Calculated properties

Task: estimate the RPBE result for C occupying an interstitial site at an asymmetric Σ = 75 grain boundary (52.2°, boundary planes (3 4̄ 0) and (2 1̄1 10)) in CsCl-type RuAl (site no. 3 of 125 in order of increasing energy from a machine-learning potential, 0.75 solutes per nm²) (remark: not checked against measurements).
Answer: E_seg (vs. most stable site in bulk RuAl, negative = bound) -1.37 eV